r²SCAN run on Y-Ni-Sn compound Y₃NiSn₅ (P31m, #157), In substituting for Sn (9-fold site), site fraction 1/15 finished: density of states within about 0.4 eV of the Fermi level = 0.564 states/eV per atom
GGA-PBEsol run on Sc-Ir-Bi compound ScIrBi (F-43m, #216), neutral Ar interstitial, 24 atoms/cell finished: density of states within about 0.4 eV of the Fermi level = 0.735 states/eV per atom
vdW-DF2 run on Zr-Ti-Sn compound ZrTi₆Sn₄ (C2/m, #12) finished: density of states within about 0.4 eV of the Fermi level = 1.071 states/eV per atom
r2SCAN+D3(BJ) run on Hf₅S₂Se₆Te₂ (P3m1, #156), P substituting for Te (site 1 of 2), site fraction 1/6 finished: density of states within about 0.4 eV of the Fermi level = 0.122 states/eV per atom
TM run on FeAl (Pm-3m), Os substituting for Fe, 1 in 16 finished: density of states within about 0.4 eV of the Fermi level = 1.083 states/eV per atom, spin polarisation near the Fermi level = -66.54 %, net spin moment of the cell = 11.04 μB, largest spin moment on one atom = 0.919 μB
r2SCAN+SOC run on La₂Sc₂In₂O (lanthanum scandium indium oxide) (I4/mmm, #139) (remark: doubtful: the average over energy may be far from the value at the Fermi level itself, and can even change the other way) finished: density of states within about 0.4 eV of the Fermi level = 0.562 states/eV per atom
WC run on PdRhSe₃ (palladium rhodium selenide) (R-3, #148) finished: density of states within about 0.4 eV of the Fermi level = 0.568 states/eV per atom
r2SCAN+SOC run on La-Pd-Zn-Hg compound LaPd₂ZnHg (F222, #22) finished: density of states within about 0.4 eV of the Fermi level = 0.492 states/eV per atom